Simulation summary

- trigonal Al4Au3Co (P-3m1): GGA-PBEsol cell volume per atom 16.9 Å³/atom
- orthorhombic PbPt6Ta (Cmmm), Cmmm order: GGA-PBEsol density of states within about 0.4 eV of the Fermi energy 0.575 states/eV per atom, relative energy vs. P4/mmm ordering 51.03 meV/atom
- tetragonal PtBaGe3 (I4mm): HSE density of states within about 0.2 eV of the Fermi energy 0.283 states/eV per atom
- trigonal Al2Ti4CN (P-31m), at 15 GPa: r²SCAN relative volume change -7.796 %
- tetragonal Ga6AgBa (P4/mmm): LDA (remark: doubtful: it includes the strain energy of another functional's geometry) formation energy -0.33 eV per atom
- AgAuB2S4 (I-4): HSE calculated band gap 2.68 eV
- RuNiF6 (R-3), on the lattice of FeNiF6: GGA-PBEsol calculated band gap 0.00 eV
- tetragonal CuPt5P (P4/mmm): HSE12s calculated band gap 0.00 eV
- tetragonal GaIn5Te8 (I-4): GGA-PBEsol cell volume per atom 31.7 Å³/atom
- trigonal CrCuRb2Cl6 (P-3m1), spins up-up-down: ωB97X maximum spin magnetic moment on a single atom 2.898 μB, total energy with respect to the solution started from parallel spins 0.250 meV per Cr atom
- NaAuSe (Cmme): r²SCAN polycrystalline transverse sound velocity 1.018 km s⁻¹, θD from elastic constants 115.0 K
- orthorhombic MoW3O12 (Pmm2), at 4 GPa: r²SCAN longest W bond length in the first coordination shell 1.891 angstrom, relative volume change -2.390 %
- Cu3Au-type Pt3Ge: GGA-PBEsol density of states within about 0.2 eV of the Fermi energy 0.378 states/eV per atom, mean Fermi speed 3.315 10⁵ m/s, Voigt–Reuss–Hill shear modulus 56.15 GPa, VRH-averaged elastic modulus E 156.3 GPa, C11 300.1 GPa, C12 210.4 GPa
- hexagonal GaNiAgSc (P-6m2): GGA-PBEsol cell volume per atom 16.0 Å³/atom
- tetragonal HfZnCdSe4 (I-4): PET-OMat-S (machine-learned potential) (remark: without LO-TO splitting) maximum zone-center phonon frequency (no LO-TO splitting) 227 1/cm
- monoclinic Co7Pt3Fe2 (C2/m): r²SCAN net magnetic moment μ 1.74 μ_B/atom
- tetragonal PdRuHf2As2 (I-42d): PET-MAD-S 1.6 (machine-learned potential) C44 56.37 GPa, Poisson's ratio (Hill) 0.389, vL (polycrystal) 4.574 km s⁻¹, polycrystalline transverse sound velocity 1.947 km s⁻¹, θD from elastic constants 246.5 K
- cubic PtRhMn4 (F-43m): PET-OMat-S (machine-learned potential) (remark: not the ground state; without LO-TO splitting) maximum zone-center phonon frequency (no LO-TO splitting) 273 1/cm
- trigonal VHfS2Se2 (P-3m1): rVV10+SOC net magnetic moment μ 0.17 μ_B/atom
- orthorhombic Al2MnGe (Cmcm), spins ferromagnetic: LDA calculated band gap 0.00 eV
- orthorhombic TiSi (titanium monosilicide) (Cmmm): MACE-MPA-0 (machine-learned potential) cell volume per atom 14.4 Å³/atom
- tetragonal PdNiCo2 (P4/nmm): MS1 density of states within about 0.2 eV of the Fermi energy 0.637 states/eV per atom, spin polarization around the Fermi energy -47.34 %, maximum spin magnetic moment on a single atom 1.997 μB
- rhombohedral Sn5Ge2C3 (R3m): MACE-MPA-0 (machine-learned potential) C44 5.77 GPa, Poisson's ratio (Hill) 0.409, vL (polycrystal) 3.555 km s⁻¹, polycrystalline transverse sound velocity 1.392 km s⁻¹, θD from elastic constants 169.7 K
- trigonal HgSnS2 (P3m1), at 2 GPa: r²SCAN length of lattice vector a 4.054 angstrom, c lattice constant 8.031 angstrom, D_calc 5.570 g/cm³, mean nearest-neighbor separation 2.583 angstrom, avg. NN distance at the Sn site (4 neighbors) 2.821 angstrom